{"compound": "O interstitial in amorphous In-Ga-Zn-O (In:Ga:Zn = 2:1:3)", "method": "DFT-r2SCAN", "remark": "a learned potential made the glass; not checked against measurements; it may sooner change its charge at most sites; a lower hop is often missed", "standard deviation over sites of the lowest single-hop barrier (charge 0, the O-O bond passes to another pair of O) [eV]": 0.17}
{"compound": "gas-phase addition WO2Cl2 + SiH3N(CH3)2 → WO(N(CH3)2)(SiH3O)Cl2", "method": "ωB97X-D3(BJ)", "interatomic distance of the former Si–N bond in the product [Å]": 4.68, "MBO of the broken Si–N bond in the product": 0.00, "r_W–N (new bond, product geometry) [Å]": 1.90, "W–N Mayer bond order in the product (new bond)": 1.33, "r_Si–O (new bond, product geometry) [Å]": 1.65, "Si–O Mayer bond order in the product (new bond)": 1.04}
{"compound": "SiHI₂* → SiI₂* + H* on F-precovered, Si-terminated Mo₃Si(110) (14.8 F/nm²)", "system": "1.35 nm² of surface per periodic cell", "method": "harmonic transition-state theory on rev-vdW-DF2", "remark": "this method missed its lab check on clean surfaces' barriers; the surface itself rearranges; the layer rearranges into a lower form than its reference; the layer has a lower arrangement that the search missed; the layer rearranges into a higher form than its reference, and a lower one may exist; may include a further rebuilding of the surface", "base-10 logarithm of the per-site reverse rate constant in s⁻¹ at 300 °C and unit coverages": 5.1}
{"compound": "ZnO", "system": "Zn-vacancy-assisted migration of Zn-site Sc, path: the lowest for long-range travel within one plane, charge -1", "method": "DFT-PBEsol", "remark": "a rival form or path lies close; not checked against measurements", "ΔP_min, lowest principal value of the transition-state elastic dipole tensor less the orientational average of the ground-state one (P > 0 for expansion) [eV]": -1.6, "intermediate principal value of the saddle-point elastic dipole tensor relative to the orientation-averaged ground state (positive = expansive) [eV]": 1.2, "max. principal value of the migration dipole tensor, transition state minus orientational average of the ground state (> 0 for expansion) [eV]": 5.7}
{"compound": "clean Ge(001)-2×1", "system": "band of the antisymmetric B-H stretch of BH2 bonded to two Ge (one mode per cell) at the reacting site after the step BH3(g) → BH2* + H* (at the two atoms of one dimer (bare Ge and bare Ge)), 2.6 nm² cell", "method": "rev-vdW-DF2", "remark": "other bonds also changed, which the equation doesn't show; the product may have lower forms", "mean length of the bonds involved in the stretch [Å]": 1.209}
{"compound": "α-cristobalite SiO2(101) with 4.9 single silanols per nm²", "system": "reaction O-GaMe2* + N2O → O-GaMe(OMe)* + N2 (oxidant's insertion; following O-H* + GaMe3 → O-GaMe2* + CH4; the grafted Ga is bonded to one O and one OH of the surface), 1.63 nm² cell", "method": "r²SCAN+rVV10", "position of the slab's highest filled level on the vacuum scale prior to the reaction step [eV]": -6.75, "E_LUMO − E_vac of the slab before reaction [eV]": -1.49, "outward dipole change Δμ per cell (TS − initial surface) [e Å]": 0.16, "Hirshfeld charge on the reacting Ga atom in the transition state [e]": 0.45}
{"compound": "monoclinic HfO₂", "space_group": "#14", "system": "Sc_Hf-Sn_Hf associate, charge -1, atom: O with 1 Sn at 2.08 Å, 2 Hf at 2.16 to 2.21 Å and 1 Sc at 2.33 Å, 2.1 Å from the defect", "method": "r²SCAN ΔSCF", "remark": "such values missed their lab check", "O 1s core-level shift relative to the same site in the perfect crystal [eV]": -0.24, "ΔEB(O 1s) relative to the perfect-crystal O site average [eV]": 0.00, "initial-state contribution to the O 1s core-level shift relative to the same site in the perfect crystal [eV]": -0.12, "core-hole screening component of the oxygen 1s XPS chemical shift vs. the same crystallographic site in the defect-free crystal [eV]": -0.12}
{"compound": "4H-SiC", "space_group": "#186", "system": "B_C-P_Si associate, 4H polytype, charge +1, spin 1/2, on the quasi-cubic site of C and the quasi-cubic site of Si, about C1 symmetry, nucleus: B with 1 P at 1.87 Å and 3 Si at 1.95 to 2.02 Å, part of the defect and with the most spin", "method": "DD-PBE0 on HSE06 geometries", "a_iso(¹¹B) [MHz]": 9.96, "b(¹¹B) (A∥ = a + 2b) [MHz]": 20.0, "CQ(¹¹B) [MHz]": 1.36, "atomic spin population (Voronoi partitioning) [electrons]": 0.279}
{"compound": "O-site Cl in amorphous In-Ga mixed oxide ([In]:[Ga] = 2:1)", "method": "HISS", "remark": "a learned potential made the glass; not checked against measurements; a lower hop is often missed; one hop doesn't show how mobile it is", "standard deviation over sites of the lowest single-hop barrier for Cl migration, charge +1 [eV]": 0.60}
{"compound": "InGaZnO₄ with an amorphous structure", "system": "Zn atom (with a share of the trapped electrons; neighbours O at 1.94, 2.01 and 2.20 Å; nearest metal In at 2.65 Å; 1.89 Å from the defect) at an O vacancy holding one H (charge -1; as H on metal; the missing O was bonded to 2 In, 1 Ga and 1 Zn; nearest metals In at 1.8 Å, Zn at 1.9 Å, Ga at 2.3 Å, In at 2.6 Å and Zn at 3.0 Å)", "method": "LAK ΔSCF on r²SCAN geometries", "remark": "not checked against measurements; a learned potential made the glass; it may ionize in a larger cell; metals trap two of the electrons, and in HSE06 such forms are almost never as stable as charge +1; without the cell's charged background, about 0.2 eV higher per unit of positive charge", "XPS chemical shift ΔEb of the Zn 2p level relative to its mean in the defect-free film [eV]": -0.36}
{"compound": "Si(100)-(2×1), with one OH and one H on each dimer, and every OH on the same side of the row", "system": "Cl atom (in Cl3Ge; bonded to Ge; accepting an H bond from O; one of 3 alike) of reacted GeCl4 (split into Cl3Ge (on Si) and Cl (on Si)), coverage 0.85 per nm²", "method": "r²SCAN on r²SCAN+rVV10 geometries", "remark": "the surface is metastable, as it has a lower form; includes a rearrangement of the slab; other products may be lower", "Bader effective charge of chlorine in the ground state [e]": -0.52, "Bader charge on core-ionised Cl, counting the hole's positive charge [e]": 0.10, "change in adsorbate Bader electron population from the ground state to the core-hole state (overestimates electron transfer)": 0.30, "highest minus lowest initial-state Cl 2p3/2 core-level shift (CLS) among like atoms [eV]": 0.22}
{"compound": "bare tetragonal SrTiO3(001), TiO2-ended", "system": "ordered monolayer of the amine C18H39N (R-NH2 → RNH2*, R = octadecyl), 4.95 molecules per nm², 3 per cell", "method": "optB88-vdW on rev-vdW-DF2 geometries", "remark": "not checked against measurements", "grafting energy per molecule from the vapour onto the ungrafted surface (favourable when negative) [eV]": -3.18}
{"compound": "GaN", "system": "Ge_Ga-V_N associate, charge +1, spin 1/2, about C3v symmetry, nucleus: Ga with 4 N at 1.94 to 1.95 Å, 5.2 Å from the atom with the most spin", "method": "DFT-HSE06", "remark": "the isotropic part lacks core polarization", "⁶⁹Ga A-tensor eigenvalue of least magnitude [MHz]": -12.6, "⁶⁹Ga principal hyperfine coupling constant (second largest in magnitude) [MHz]": -13.7, "⁶⁹Ga principal hyperfine coupling constant (largest in magnitude) [MHz]": -13.7}
{"compound": "amorphous In-Ga-O with In:Ga = 1:5", "system": "O atom (bonded to 1 In and 2 Ga; 3.48 Å from the defect) at interstitial H (charge +1; as a hydroxyl; nearest metals Ga at 2.5 Å, Ga at 2.6 Å, In at 2.8 Å, Ga at 2.8 Å and In at 2.9 Å)", "method": "DFT-r2SCAN", "remark": "not checked against measurements; a learned potential made the glass; without the cell's charged background, about 0.2 eV higher per unit of positive charge; with the core hole its sign may differ", "initial-state oxygen 1s core-electron binding energy minus its mean value in the film without defects [eV]": 0.17, "O 1s BE shift (initial state only, same atom, defective minus pristine) [eV]": 0.06}
{"compound": "hydroxyl-covered monoclinic ZrO₂(1̄11) with a bridging OH density of 4.5 × 10¹⁴ cm⁻²", "system": "surface O atom (bonded to 3 Zr, and to Ti of the adsorbate; 0.9 Å below the adsorbate-free surface's top heavy atom) beside intact adsorbed Ti(NMe2)4, adsorbed at a surface density of 0.75 × 10¹⁴ per cm²", "method": "r²SCAN+rVV10", "remark": "a bond of the surface opens", "shortest O-Zr bond distance [Å]": 2.14, "longest O–Zr bond [Å]": 2.36, "bond length between surface O and adsorbate Ti [Å]": 2.42}
{"compound": "reaction Ru(CH2CHCHCH2)(PhEt)* → Ru(cyclo[C(CHCH3)CHCHCHCHCH])(CH2CHCHCH2)* + H* on Ru(0001)", "system": "PhEt: ethylbenzene", "method": "harmonic transition-state theory on rev-vdW-DF2", "remark": "this method missed its lab check on barriers; the barrier may be far too high, as the path may not begin at the reactant's lowest pose", "log10 γ at 300 °C, γ = reaction probability per gas-surface collision": 0.0}
{"compound": "hydroxylated (111) surface of bixbyite-type Y₂O₃ with a bridging OH coverage of 3.1 nm⁻²", "system": "C atom (in C5HF6O2; bonded to O and 2 C; one of 2 alike) of reacted hexafluoroacetylacetone (enol) (split into C5HF6O2 (on Y) and H (on O)), adsorbed at a surface density of 0.52 × 10¹⁴ per cm²", "method": "r²SCAN ΔSCF on r²SCAN+rVV10 geometries", "remark": "not checked against measurements; other products may be lower; less sure, as electrons probably drifted into a level that the hole pulls down", "core-level C 1s binding-energy shift (relative to C bonded to O and 2 C in gaseous Hhfac, a mean over 2 such atoms) [eV]": -2.56, "final-state (screening) part of the C 1s shift (relative to C bonded to O and 2 C in gaseous Hhfac, a mean over 2 such atoms) [eV]": -1.41}
{"compound": "bare Rh(111)", "system": "ordered monolayer of the alcohol C4H10O (R-OH → RO* + ½ H2, R = butyl), 5.36 molecules per nm², 1 per cell", "method": "BEEF-vdW on rev-vdW-DF2 geometries", "remark": "not checked against measurements", "grafting energy per molecule from the vapour onto the ungrafted surface (favourable when negative) [eV]": -0.07, "substrate workfunction (WF) before SAM deposition [eV]": 5.36}
{"compound": "amorphous Ga-Zn-O with Ga:Zn = 2:1", "system": "Ga atom (neighbours O at 1.88, 1.93, 1.96 and 2.00 Å; H at 1.72 and 1.91 Å; nearest metal Zn at 2.97 Å; 1.7 Å from the defect) at an O vacancy holding two H (charge 0; as two H on metals; the missing O was bonded to 2 Ga and 1 Zn; nearest metals Ga at 1.7 Å, Zn at 1.8 Å, Ga at 2.1 Å, Ga at 3.0 Å and Ga at 3.3 Å)", "method": "DFT-r2SCAN", "remark": "such values missed their lab check; a learned potential made the glass", "⁷¹Ga quadrupolar coupling constant C_Q [MHz]": -7.3, "EFG asymmetry parameter η": 0.46}
{"compound": "the reaction HCOOH* → CHOH* + O* on Mo(321) precovered with 1.2 PhEt per nm²", "system": "1.67 nm² cell, PhEt: ethylbenzene", "method": "rev-vdW-DF2", "remark": "this method missed its lab check on clean surfaces' barriers; any barrier to entering the layer is left out", "transition-state energy relative to the gas-phase reactant [eV]": -1.41}
{"compound": "bare α-Al₂O₃ (0001) substrate", "system": "surface O atom (bonded to 3 Al, and to Si of the adsorbate; 0.1 Å above the adsorbate-free surface's top heavy atom) beside intact adsorbed SiF2, adsorbed at a surface density of 0.73 × 10¹⁴ per cm²", "method": "r²SCAN ΔSCF on r²SCAN+rVV10 geometries", "remark": "its lab check passed, but had no case like this; partly dissociated, with a bond stretched by over 18%; at best metastable, as a reacted form is lower", "O 1s core ionization energy (relative to the vacuum level of the surface with no adsorbate, calibrated using one experimental peak) [eV]": 536.91, "O 1s BE shift from the substrate signal [eV]": 1.58, "initial-state contribution to the substrate-referenced oxygen 1s binding-energy shift [eV]": 1.37, "final-state component of the O 1s CLS (referenced to the substrate line) [eV]": 0.21}
{"compound": "wurtzite AlN", "space_group": "P63mc", "system": "Y on Al's site next to interstitial H, charge +1, Cs symmetry, atom: the defect's H, with 1 N as neighbours", "method": "DFT-r2SCAN", "single-atom spring constant k_max along the stiffest direction with all other atoms clamped [eV/Å²]": 39.0, "intermediate principal value of the onsite force-constant tensor Φii (all other atoms clamped) [eV/Å²]": 3.55, "minimum principal value of the onsite force-constant tensor Φii (all other atoms clamped) [eV/Å²]": 3.02, "H − D isotopic difference in harmonic zero-point vibrational energy (ZPVE) [meV]": 91}
{"compound": "gaseous Mn(allyl)2", "system": "name: bis(allyl)manganese", "method": "G0W0@ωB97X-D3(BJ)//ωB97X-D3(BJ)", "remark": "not checked against measurements; a ground state's spin is unsure", "ionization energy of occupied level 19, counted from the highest, degenerate levels grouped [eV]": 14.3, "ionization energy of occupied level 20, counted from the highest, degenerate levels grouped [eV]": 14.7, "ionization energy of occupied level 21, counted from the highest, degenerate levels grouped [eV]": 15.9, "ionization energy of occupied level 22, counted from the highest, degenerate levels grouped [eV]": 16.1, "ionization energy of occupied level 23, counted from the highest, degenerate levels grouped [eV]": 16.3, "ionization energy of occupied level 24, counted from the highest, degenerate levels grouped [eV]": 18.4}
{"compound": "Ir(111) with 8.8 F/nm² on the terrace", "system": "etch step *IrF5 + *F → IrF6(g) (the Ir is an adatom, and takes F from the terrace), simulation cell with a 1.02 nm² cross-section parallel to the surface", "method": "r²SCAN+rVV10", "remark": "not checked against measurements; a lower path may exist; the open-shell product is less sure; the path was followed in a higher electronic state", "overall energy barrier, desorption included (largest energy rise from any state to any later state) [eV]": 3.09}
{"compound": "amorphous In-Ga-O with In:Ga = 1:1", "system": "In atom (neighbours O at 2.07, 2.08, 2.09 and 2.31 Å; H at 1.83 Å; nearest metal In at 3.28 Å; 1.83 Å from the defect) at an O vacancy holding one H (charge -1; as H on metal; the missing O was bonded to 3 In and 1 Ga; nearest metals Ga at 1.7 Å, In at 2.0 Å, In at 2.4 Å, In at 2.7 Å and In at 2.9 Å)", "method": "DFT-r2SCAN", "remark": "not checked against measurements; a learned potential made the glass; the structure isn't a minimum in HSE06; it may ionize in a larger cell; metals trap two of the electrons, and in HSE06 such forms are almost never as stable as charge +1; without the cell's charged background, about 0.2 eV higher per unit of positive charge; with the core hole its sign may differ", "initial-state indium 1s core-electron binding energy minus its mean value in the film without defects [eV]": 0.13, "In 1s BE shift (initial state only, same atom, defective minus pristine) [eV]": -0.10}
{"compound": "β-Ga₂O₃ (010) surface without adsorbates", "system": "N atom (bonded to 2 C and Hf, and to Ga of the surface; N-C 1.49 to 1.50 Å, N-Hf 2.22 Å, N-surface Ga 2.02 Å) of intact adsorbed Hf(NMe2)4, adsorbed at a surface density of 0.73 × 10¹⁴ per cm²", "method": "r²SCAN ΔSCF on r²SCAN+rVV10 geometries", "remark": "not checked against measurements; the surface is metastable, as it has a lower form; partly dissociated, with a bond stretched by over 18%; a bond of the surface opens", "N 1s binding energy minus that of N bonded to 2 C and one Hf in Hf(NMe2)4 gas [eV]": 1.89, "initial-state N 1s CLS vs N bonded to 2 C and Hf in Hf(NMe2)4(g) [eV]": 3.00, "electronic relaxation contribution to the nitrogen 1s core-electron binding energy shift relative to N bound to 2 C and Hf in gas-phase Hf[N(CH3)2]4 [eV]": -1.11}
{"compound": "the aqueous cleavage of the Si-O bond of Si(OSiH3)(OH)2-OSiH3 (a cluster model of SiO2) by acid hydrolysis with H3O⁺", "system": "1 further explicit water, etchant at 1 mol/L, associative path", "method": "DLPNO-CCSD(T)/CBS//B3LYP-D4 plus ωB97M-V/SMD solvation", "remark": "this method missed its lab check; the change with temperature is unreliable; with so few waters the barrier may be far off", "log10 of the Eyring rate constant per bond (s⁻¹) at 80 °C and 1 M etchant": -0.8, "log10 of the Eyring rate constant per bond (s⁻¹) at 160 °C and 1 M etchant": 0.2}
{"compound": "GaAs", "system": "O_As-Hᵢ associate, charge +2, Cs symmetry, local vibrational mode: the highest of 5, mainly a stretch of O-H", "method": "PBEsol at r²SCAN's lattice", "harmonic mode frequency ω (64-site supercell, Brillouin zone sampled at one point) [cm-1]": 3443}
{"compound": "metal-insulator-metal stack of monoclinic (010) ZrO₂ with (001) TiN electrodes and an additional oxygen dose of 5.5 × 10¹⁴ atoms/cm²", "system": "added F atom (bonded to 5 Ti at 2.18 to 2.41 Å; in the electrode's outer plane) at F on N's site (in the electrode's outer plane) in a stack", "method": "r²SCAN ΔSCF", "remark": "atoms' shifts narrowly missed their lab check; one small model of the interface; the oxide's binding energies are probably too high", "F 1s XPS peak position in binding energy (EF = 0, calibrated to one measured peak) [eV]": 685.76}
{"compound": "the aqueous cleavage of the Si-Ge bond of Si(GeH3)(OH)2-GeH3 (a cluster model of SiGe) by HF", "system": "6 further explicit waters, etchant at 1 mol/L, associative path", "method": "ωB97M-V/SMD//B3LYP-D4", "remark": "this method missed its lab check; ωB97M-V's barriers for Ge and SiGe are far above those from measured etch rates", "ΔG‡ at 25 °C (maximum rise in G from the reactants or any prior minimum) [kJ mol⁻¹]": 54.5, "log10 of the Eyring rate constant per bond (s⁻¹) at 25 °C and 1 M etchant": 3.2, "log k2 (Eyring, per bond, k2 in M⁻¹ s⁻¹, 25 °C, infinite dilution)": 3.2}
{"compound": "N on O's site near the interface of amorphous HfO2 on amorphous InGaZn4O7", "system": "1.7 Å into the amorphous HfO2 from interface 2, at a site bonded to 3 Hf", "method": "DFT-r2SCAN", "remark": "one site in one model; shallow levels aren't counted; includes a wider rearrangement of the stack; a more oxidized form may be more stable", "equilibrium charge state over the entire bandgap of amorphous InGaZn₄O₇ [e]": 5}
{"compound": "zinc-blende GaP", "space_group": "F-43m", "system": "vacancy of Ga, net spin 3 μB at charge 0 and 2 μB at charge -1", "method": "DD-r²SCAN", "remark": "the spin is unsure", "mass-weighted atomic displacement between the relaxed 0 and -1 charge states [amu^½ Å]": 3.04, "maximum ionic displacement between the 0 and -1 charge states [Å]": 0.24}